compound & symmetry & case & method & remark & result \\
\hline
Ge & - & P–Bi complex (P_Ge–Bi_Ge), at the measured lattice, charge 0, C3v symmetry, atom: the defect's P, with 3 Ge as neighbours & r2SCAN meta-GGA & - & largest principal self-force constant with all other atoms frozen 12.6 eV/Å²; self-force constant along the middle principal axis with the rest of the lattice frozen 12.6 eV/Å²; lowest eigenvalue of the single-atom Hessian (all other atoms frozen) 2.95 eV/Å² \\
amorphous In-Ga-Zn-O (In:Ga:Zn = 1:2:1) & - & O atom (bonded to 3 Ga; 2.58 Å from the defect) at an O vacancy with two H 2.2 and 4.7 Å away (charge +2; as one H on metal and a hydroxyl; the missing O was bonded to 2 In, 1 Ga and 1 Zn; the metals nearest to the vacant site are Zn at 2.0 Å, Ga at 2.1 Å, In at 2.5 Å, In at 2.9 Å and Ga at 3.2 Å) & HSE06 on r2SCAN geometries & such values missed their lab check; a learned potential made the glass & ¹⁷O quadrupole coupling C_Q (eQV_zz/h) 5.55 MHz \\
HfS2, P-3m1 phase, with 4.17% of Hf replaced by Nb (6.2 × 10^20 cm^-3) & - & bulk layered crystal, periodic array of neutral dopants, at the undoped r2SCAN+rVV10 lattice, site symmetry 2/m, no spin-orbit coupling & r2SCAN on r2SCAN+rVV10 geometries & not checked against measurements; another form is close in energy, and other methods may prefer it & total moment μ_tot per dopant 1 μ_B; μ(Nb) 0.61 μ_B; mag. moment on the atoms bonded to Nb 0.02 μ_B \\
unbroken Si–Si bond near the interface of SiO2 with relaxed Si0.25Ge0.75(001) & - & 0.7 Å into the Si0.25Ge0.75 from interface 2, total charge 0, reaction: Si-Si + H2O → Si-OH + H-Si & r2SCAN meta-GGA & one path at one site in one model; the bonds that change differ from those named; the reactants have a lower arrangement; only H's modes are counted; not checked against measurements & zero-point energy correction to the forward activation energy, with hydrogen -0.178 eV; ΔZPE of the forward barrier for D -0.126 eV; ZPE correction to the reverse activation energy (H) -0.064 eV; change in reverse barrier height due to zero-point energy, D case -0.045 eV; ZPE(final state) − ZPE(initial state), H isotope -0.114 eV; difference in zero-point energy between products and reactants, with deuterium -0.081 eV \\
cubic TiC & Fm-3m, #225 & Y diffusing by the vacancy mechanism, substituting for Ti, as a complex with a vacant Ti site & RPBE on r2SCAN geometries & not checked against measurements; an upper bound; a lower path may be missing; activation energies built on it missed their lab check & migration barrier in all three dimensions 5.21 eV; highest saddle-point energy for solute jumps, relative to the most stable solute–vacancy pair 5.21 eV \\
h-BN & - & Si–B complex (Si_B–B_N), at the measured lattice, charge 0, spin 1/2, about Cs symmetry, nucleus: Si with 2 N at 1.66 Å and 1 B at 1.76 Å, part of the defect, 1.76 Å from the atom with the most spin & PBEsol on HSE06 geometries & - & integrated spin magnetization in the atom's Voronoi volume 0.108 electrons \\
amorphous In-Ga-Zn oxide (In:Ga:Zn = 2:1:2) & - & hydroxyl's O at interstitial H (charge +1) & r2SCAN with half a core hole & such values missed their lab check; a learned potential made the glass; some sites aren't minima in HSE06; some sites include a lasting rearrangement of the glass & standard deviation (1σ) of the O K-edge absorption centroid shift over 28 sites 0.24 eV; mean O K-edge center-of-mass shift with respect to the defect-free structure at the same site, 4 sites bonded to 2 In 1.44 eV; defect-induced shift of the O K-edge XANES centroid for the same atom (mean of the 3 sites with 2 In + 1 Ga coordination) 1.59 eV; defect-induced shift of the O K-edge XANES centroid for the same atom (mean of the 6 sites with 2 In + 1 Zn coordination) 1.63 eV; defect-induced shift of the O K-edge XANES centroid for the same atom (mean of the 4 sites with 1 In + 1 Zn coordination) 1.37 eV; defect-induced shift of the O K-edge XANES centroid for the same atom (mean of the 4 sites with 1 In + 2 Zn coordination) 1.21 eV \\
the reaction AlH(CH3)2* → AlH(CH3)* + CH3* on Al-terminated θ-CuAl2(001) precovered with 1.1 iPr-amd per nm² & - & 1.83 nm² cell, iPr-amd: N,N'-diisopropylacetamidinate & optB88-vdW//rev-vdW-DF2 & the same calculation in rev-vdW-DF2 missed its lab check on clean surfaces' barriers; the clean surface's cell may differ in width & ETS(covered) − ETS(clean), both relative to the gas phase -0.03 eV \\